## Ta<sub>3</sub>V<sub>2</sub>SiC [Fd-3m]
DFT (PBEsol) results
formation energy: -0.52 eV/atom

## Ca3MgS4 [P4/mmm]
r2SCANh results
formation energy: -2.25 eV/atom

## ZnGeO<sub>3</sub> [P1]
r2SCAN meta-GGA results
formation energy: -1.60 eV/atom

## Ba3Si4C2 [Ibam]
r2SCAN meta-GGA results
formation energy: -0.35 eV/atom

## Ti5WO13 [P-1]
HSE06 hybrid DFT results
formation energy: -2.94 eV/atom

## CoSc(BO<sub>3</sub>)<sub>2</sub> [R-3]
r2SCAN meta-GGA results
formation energy: -2.57 eV/atom

## NaGeNbO<sub>5</sub> [P2<sub>1</sub>/c]
r2SCAN+rVV10 results
formation energy: -2.44 eV/atom

## LaCu4P3 [P4/nmm]
r2SCAN meta-GGA results
formation energy: -0.56 eV/atom

## LiPaO<sub>3</sub> (lithium protactinium oxide) [R-3c]
r2SCAN meta-GGA results
formation energy: -3.37 eV/atom

## AcZrNbO<sub>6</sub> (actinium zirconium niobium oxide) [C2/m]
PBE0 results
formation energy: -3.36 eV/atom

## AgHg2GaS4 [I-42m]
r2SCAN meta-GGA results
formation energy: -0.42 eV/atom

## Al<sub>4</sub>BCP [Imma]
r2SCAN meta-GGA results
formation energy: -0.24 eV/atom